First-principles data

Formula & Symmetry & Case & Theory & Remark & Result \\
\hline
amorphous oxide of Ga and Zn in the atomic ratio 2:1 & - & Ga atom (with a share of the trapped electrons; neighbours O at 1.85, 1.92 and 1.97 Å; nearest metal Ga at 2.37 Å; 1.68 Å from the defect) at an O vacancy (charge 0; the missing O was bonded to 3 Ga; nearest metals Ga at 1.6 Å, Ga at 1.7 Å, Zn at 3.4 Å, Zn at 3.4 Å and Ga at 3.5 Å) & HSE06 on r2SCAN geometries & such values missed their lab check; a learned potential made the glass; includes a lasting rearrangement of the glass & ⁷¹Ga quadrupolar coupling constant C_Q -28.1 MHz; η (EFG) 0.06 \\
alpha-Al2O3 & R-3c & Ga on Al's site next to interstitial H, in its lowest form at each charge & HSE06 & not checked against measurements & shift of the defect formation energy on -1.5% hydrostatic volume change, q = +1, Fermi level pinned at the valence band maximum 145 meV; shift of the defect formation energy on +1.5% hydrostatic volume change, q = +1, Fermi level pinned at the valence band maximum -142 meV; change in defect formation energy at -2% biaxial strain in the (001) plane for charge state +1, with the Fermi level at the VBM 331 meV; change in defect formation energy at +2% biaxial strain in the (001) plane for charge state +1, with the Fermi level at the VBM -117 meV; formation enthalpy change of the defect in charge state +1 with uniaxial loading along [100] to -1% strain, preferred orientation, Fermi energy at the valence-band edge 36 meV; formation enthalpy change of the defect in charge state +1 with uniaxial loading along [100] to +1% strain, preferred orientation, Fermi energy at the valence-band edge -55 meV \\
GaAs & F-43m & interstitial Cu at the As core of the perfect 60° dislocation, Burgers vector 1/2⟨110⟩, line along ⟨110⟩, glide plane (111), core structure: glide set, with a 5/7 ring and a single period, one defect per 16.0 Å of line & r²SCAN & - & d$_{min}$(Cu–X) in bulk, X = any neighboring atom, charge state +1 2.50 Å; net charge on the copper atom from Löwdin population analysis, for the bulk defect with total charge +1 0.84 e \\
GaN (wurtzite), Ca content 16.7% and Hf content 16.7% of cation sites & - & (0001) film at -2% biaxial strain, one quasi-random Ga32Ca8Hf8N48 cell, uniform polarization reversal through the layered hexagonal structure & PBEsol & not checked against measurements & switching barrier E$_b$ 395.0 meV per formula unit; energy offset of the reversed-polarization state from the starting state, without dopant migration -1.6 meV per formula unit; spontaneous polarization P$_s$ (half the switched charge along c) 124.2 μC cm⁻² \\
yttrium aluminum garnet (Y$_3$Al$_5$O$_{12}$) & - & interstitial Ni atom & HSE06 & a lower state may be missing; a further charge may be stable; this method missed its lab check & q$_{max}$ (stable charge states) 3 e; lowest stable charge state q 0.00 e \\
reaction Ti(CH3C(CH3)O)* → Ti* + CH3C(CH3)O* on Si/Ti-terminated C54-TiSi2(131) (axes a < b < c) & - & - & RPBE//rev-vdW-DF2 & - & forward activation barrier from the adsorbed reactant 1.53 eV \\
2-atom Ti cluster on the β-Si$_3$N$_4$(10$\bar{1}$0) surface with NH$_2$ and NH groups at 4.5 and 4.5 per nm², respectively & - & unreacted with the surface & PBEsol & the same calculation in r2SCAN+rVV10 missed its lab check; may include a change of the surface itself; rests on an intact structure that is metastable against reacting with the surface; the flat form isn't level & relative energy of the upright or heaped isomer with respect to the flat-lying isomer 1.55 eV \\
amorphous HfO$_2$ surface at a coverage of 6.7 OH per nm² & - & surface O atom (bonded to 2 Hf, and to Ta of the adsorbate; 1.2 Å below the adsorbate-free surface's top heavy atom) beside the adsorbed product of the step O-H* + Ta(NMe2)5 → O-Ta(NMe2)4* + HNMe2, coverage 0.84 per nm² & r2SCAN+rVV10 & one small patch, and a learned potential made the glass; the product may have lower forms & O-Hf bond length (min) 2.07 Å; distance from O to its farthest bonded Hf neighbor 2.19 Å; O–Ta bond length to the adsorbate 2.05 Å \\
zinc indium gallium oxide (ZnInGaO$_4$) & R3m & substitutional Hf on the Zn site, ordered model, charge +2, no free-carrier scattering, 1e20 defects/cm³ & PBEsol (partly with r2SCAN force constants) + T-matrix and Boltzmann transport & the same calculation in r2SCAN missed its lab check on dopants that give free carriers; the defect's scattering is probably a little low; the real, disordered material conducts heat much less well & defect contribution to the mean phonon scattering rate at 0.5 THz 0.028 ns⁻¹; defect contribution to the mean phonon scattering rate at 1.5 THz 4.4 ns⁻¹ \\
periclase (MgO) & - & interstitial O, net spin 1 μB at charge -1 and 0 μB at charge -2 & DD-r2SCAN & one charge is never the lowest (negative U); one vibration describes it poorly; such values missed their lab check & dimensionless Huang–Rhys coupling constant S for the defect relaxing in charge state -1 from its charge -2 geometry 59; effective phonon energy ħΩ in charge state -1, along the -1/-2 configuration coordinate 40 meV; dimensionless Huang–Rhys coupling constant S for the defect relaxing in charge state -2 from its charge -1 geometry 56; effective phonon energy ħΩ in charge state -2, along the -1/-2 configuration coordinate 49 meV; FWHM at 0 K of the luminescence from hole capture by a centre of charge -2 0.61 eV \\
4H-SiC(0001), with one OH on each top Si atom & - & ordered monolayer of the aminosilane C15H35NSi (O-H* + R-SiMe2(NMe2) → O-SiMe2R* + HNMe2, R = undecyl), 2.44 molecules per nm², 1 per cell & optB88-vdW on rev-vdW-DF2 geometries & not checked against measurements; on the hexagonally stacked one of this polytype's two terraces & energy of reaction per attached molecule starting from the unfunctionalised substrate and the gas (negative if downhill) -1.30 eV \\
wurtzite ZnO(0001) sandwiched between short-circuited W-terminated WN(0001) electrodes & - & 8 cation planes thick, NiAs-type WN strained to fit the film, single domain, planes counted from the interface that the polarization points away from & r2SCAN+rVV10 & not checked against measurements; an interface reacted & DOS at the Fermi level in cation layer 1 0.14 per eV per cation; DOS at the Fermi level in cation layer 2 0.0072 per eV per cation; DOS at the Fermi level in cation layer 3 0.0030 per eV per cation; DOS at the Fermi level in cation layer 4 0.0047 per eV per cation; DOS at the Fermi level in cation layer 5 0.0090 per eV per cation; DOS at the Fermi level in cation layer 6 0.015 per eV per cation \\